DFT results

Al4As2GaSb3 [I-4m2, tetragonal]
functional: DFT (PBEsol)
C13: 44.32 GPa
C33: 88.60 GPa
C44: 40.55 GPa
polycrystalline Poisson's ratio ν (Hill average): 0.269
empirically predicted hardness HV: 4.884 GPa
longitudinal wave speed cL in a polycrystal: 4.855 km s⁻¹

MgAgZn2 [I-4m2]
functional: DFT (PBEsol)
C13: 75.20 GPa
C33: 85.05 GPa
C44: 37.09 GPa
polycrystalline Poisson's ratio ν (Hill average): 0.386
longitudinal wave speed cL in a polycrystal: 3.909 km s⁻¹
transverse sound velocity vt of the polycrystalline aggregate: 1.687 km s⁻¹

Li2NbVSe4 [P-6m2]
functional: DFT (PBEsol)
C13: 36.99 GPa
C33: 109.6 GPa
C44: 46.43 GPa
polycrystalline Poisson's ratio ν (Hill average): 0.215
longitudinal wave speed cL in a polycrystal: 4.914 km s⁻¹
transverse sound velocity vt of the polycrystalline aggregate: 2.961 km s⁻¹

FeIr5In4 [P4/mmm]
functional: DFT (PBEsol)
C13: 190.8 GPa
C33: 253.4 GPa
C44: 93.31 GPa
maximum local spin moment: 3.084 μB
polycrystalline Poisson's ratio ν (Hill average): 0.349
longitudinal wave speed cL in a polycrystal: 4.408 km s⁻¹

Ac2S2Te [P-3m1]
functional: DFT (PBEsol)
C13: 39.09 GPa
C33: 68.52 GPa
C44: 32.84 GPa
polycrystalline Poisson's ratio ν (Hill average): 0.312
longitudinal wave speed cL in a polycrystal: 3.575 km s⁻¹
transverse sound velocity vt of the polycrystalline aggregate: 1.869 km s⁻¹

MoAlN2 [P3m1]
functional: DFT (PBEsol)
C13: 168.7 GPa
C33: 519.7 GPa
C44: 60.00 GPa
polycrystalline Poisson's ratio ν (Hill average): 0.345
longitudinal wave speed cL in a polycrystal: 7.627 km s⁻¹
transverse sound velocity vt of the polycrystalline aggregate: 3.713 km s⁻¹

Ac2H4S2Sr [I4/mmm, tetragonal]
functional: DFT (PBEsol)
C13: 36.10 GPa
C33: 75.60 GPa
C44: 38.90 GPa
polycrystalline Poisson's ratio ν (Hill average): 0.233
longitudinal wave speed cL in a polycrystal: 4.337 km s⁻¹
transverse sound velocity vt of the polycrystalline aggregate: 2.560 km s⁻¹

FeNiSn2V2 [I-42d, tetragonal]
functional: DFT (PBEsol)
C13: 105.2 GPa
C33: 271.2 GPa
C44: 47.05 GPa
polycrystalline Poisson's ratio ν (Hill average): 0.341
longitudinal wave speed cL in a polycrystal: 5.456 km s⁻¹
transverse sound velocity vt of the polycrystalline aggregate: 2.678 km s⁻¹

LaZnAsN [R3m]
functional: DFT (PBEsol)
C13: 58.74 GPa
C33: 87.92 GPa
C44: 37.57 GPa
polycrystalline Poisson's ratio ν (Hill average): 0.370
longitudinal wave speed cL in a polycrystal: 4.248 km s⁻¹
transverse sound velocity vt of the polycrystalline aggregate: 1.932 km s⁻¹

Br6InSnY [P312, trigonal]
functional: DFT (PBEsol)
C13: 11.21 GPa
C33: 14.04 GPa
C44: 6.12 GPa
polycrystalline Poisson's ratio ν (Hill average): 0.366
longitudinal wave speed cL in a polycrystal: 2.276 km s⁻¹
transverse sound velocity vt of the polycrystalline aggregate: 1.045 km s⁻¹

CuLaY2 [P4/mmm, tetragonal]
functional: DFT (PBEsol)
C13: 34.36 GPa
C33: 55.56 GPa
C44: 32.24 GPa
polycrystalline Poisson's ratio ν (Hill average): 0.275
longitudinal wave speed cL in a polycrystal: 3.626 km s⁻¹
transverse sound velocity vt of the polycrystalline aggregate: 2.018 km s⁻¹

NSnTi2 [R3m, rhombohedral]
functional: DFT (PBEsol)
C13: 108.0 GPa
C33: 281.6 GPa
C44: 94.09 GPa
polycrystalline Poisson's ratio ν (Hill average): 0.278
longitudinal wave speed cL in a polycrystal: 6.290 km s⁻¹
transverse sound velocity vt of the polycrystalline aggregate: 3.487 km s⁻¹

FrPo2Y [P63/mmc, hexagonal]
functional: DFT (PBEsol)
C13: 17.89 GPa
C33: 51.34 GPa
C44: 17.65 GPa
polycrystalline Poisson's ratio ν (Hill average): 0.266

CrKNa2O4 [I-42m, tetragonal]
functional: DFT (PBEsol)
C13: 33.13 GPa
C33: 42.76 GPa
C44: 20.93 GPa
maximum local spin moment: 0.774 μB
polycrystalline Poisson's ratio ν (Hill average): 0.316
longitudinal wave speed cL in a polycrystal: 4.901 km s⁻¹

InIr2Zr [I4/mmm, tetragonal]
functional: DFT (PBEsol)
C13: 175.4 GPa
C33: 327.5 GPa
C44: 109.6 GPa
polycrystalline Poisson's ratio ν (Hill average): 0.308
longitudinal wave speed cL in a polycrystal: 4.842 km s⁻¹
transverse sound velocity vt of the polycrystalline aggregate: 2.551 km s⁻¹

Br6K2SnSr [R3, rhombohedral]
functional: DFT (PBEsol)
C13: 15.77 GPa
C33: 20.09 GPa
C44: 7.55 GPa
polycrystalline Poisson's ratio ν (Hill average): 0.366

AlBaZn2 [R-3m, rhombohedral]
functional: DFT (PBEsol)
C13: 21.17 GPa
C33: 70.89 GPa
C44: 15.47 GPa
polycrystalline Poisson's ratio ν (Hill average): 0.289
longitudinal wave speed cL in a polycrystal: 3.817 km s⁻¹
transverse sound velocity vt of the polycrystalline aggregate: 2.080 km s⁻¹

MgSc2O [R3m]
functional: DFT (PBEsol)
C13: 36.36 GPa
C33: 154.9 GPa
C44: 10.88 GPa
polycrystalline Poisson's ratio ν (Hill average): 0.374
longitudinal wave speed cL in a polycrystal: 5.882 km s⁻¹
transverse sound velocity vt of the polycrystalline aggregate: 2.636 km s⁻¹

BrCl5Cs2Os [I4mm, tetragonal]
functional: DFT (PBEsol)
C13: 8.30 GPa
C33: 16.88 GPa
C44: 7.31 GPa
maximum local spin moment: 1.221 μB
polycrystalline Poisson's ratio ν (Hill average): 0.272
longitudinal wave speed cL in a polycrystal: 2.127 km s⁻¹

AlCuMg2 [P4mm, tetragonal]
functional: DFT (PBEsol)
C13: 48.81 GPa
C33: 80.88 GPa
C44: 26.55 GPa
polycrystalline Poisson's ratio ν (Hill average): 0.304
longitudinal wave speed cL in a polycrystal: 5.391 km s⁻¹
transverse sound velocity vt of the polycrystalline aggregate: 2.859 km s⁻¹

SiSb2Te4 [R-3m]
functional: optPBE-vdW
C13: 15.56 GPa
C33: 30.21 GPa
C44: 17.45 GPa
polycrystalline Poisson's ratio ν (Hill average): 0.219

BaCa2Mg [P4/mmm, tetragonal]
functional: DFT (PBEsol)
C13: 14.36 GPa
C33: 25.28 GPa
C44: 13.61 GPa
polycrystalline Poisson's ratio ν (Hill average): 0.249
longitudinal wave speed cL in a polycrystal: 3.397 km s⁻¹
transverse sound velocity vt of the polycrystalline aggregate: 1.962 km s⁻¹

RuPt2Au [R-3m]
functional: DFT (PBEsol)
C13: 181.2 GPa
C33: 377.7 GPa
C44: 54.20 GPa
polycrystalline Poisson's ratio ν (Hill average): 0.360
longitudinal wave speed cL in a polycrystal: 4.401 km s⁻¹
transverse sound velocity vt of the polycrystalline aggregate: 2.058 km s⁻¹

HgMgTe2 [I-42d, tetragonal]
functional: N12
C13: 30.86 GPa
C33: 47.99 GPa
C44: 18.69 GPa
polycrystalline Poisson's ratio ν (Hill average): 0.336
longitudinal wave speed cL in a polycrystal: 3.038 km s⁻¹
transverse sound velocity vt of the polycrystalline aggregate: 1.510 km s⁻¹

CrN5Nb2Ta2 [I4mm, tetragonal]
functional: DFT (PBEsol)
remark: not the ground state
C13: 168.0 GPa
C33: 576.7 GPa
C44: 100.6 GPa
maximum local spin moment: 2.327 μB
polycrystalline Poisson's ratio ν (Hill average): 0.299
longitudinal wave speed cL in a polycrystal: 6.967 km s⁻¹

As2BaNiV [I-4m2, tetragonal]
functional: DFT (PBEsol)
C13: 54.07 GPa
C33: 93.59 GPa
C44: 40.32 GPa
maximum local spin moment: 1.060 μB
polycrystalline Poisson's ratio ν (Hill average): 0.276
longitudinal wave speed cL in a polycrystal: 4.372 km s⁻¹

AsBiLi2Mg2 [P-4m2, tetragonal]
functional: DFT (PBEsol)
C13: 23.53 GPa
C33: 76.22 GPa
C44: 30.48 GPa
polycrystalline Poisson's ratio ν (Hill average): 0.213

Hf6FeAs2 [P-62m]
functional: DFT (r2SCAN)
remark: doubtful
C13: 92.83 GPa
C33: 235.6 GPa

IrKSe2 [R-3m, rhombohedral]
functional: DFT (PBEsol)
C13: 36.12 GPa
C33: 65.08 GPa
C44: 29.12 GPa
polycrystalline Poisson's ratio ν (Hill average): 0.265
longitudinal wave speed cL in a polycrystal: 3.844 km s⁻¹
transverse sound velocity vt of the polycrystalline aggregate: 2.174 km s⁻¹

CoHf2Ni3Si4 [P-4m2, tetragonal]
functional: DFT (r2SCAN)
C13: 149.3 GPa
C33: 314.6 GPa
C44: 107.6 GPa
maximum local spin moment: 0.893 μB
polycrystalline Poisson's ratio ν (Hill average): 0.287

IrMgPtTi [I-4m2, tetragonal]
functional: DFT (PBEsol)
C13: 156.2 GPa
C33: 281.0 GPa
C44: 109.2 GPa
polycrystalline Poisson's ratio ν (Hill average): 0.297
longitudinal wave speed cL in a polycrystal: 4.992 km s⁻¹
transverse sound velocity vt of the polycrystalline aggregate: 2.681 km s⁻¹

SnTi2Zn [I4/mmm, tetragonal]
functional: DFT (PBEsol)
C13: 93.23 GPa
C33: 182.8 GPa
C44: 103.0 GPa
polycrystalline Poisson's ratio ν (Hill average): 0.269
longitudinal wave speed cL in a polycrystal: 5.464 km s⁻¹
transverse sound velocity vt of the polycrystalline aggregate: 3.071 km s⁻¹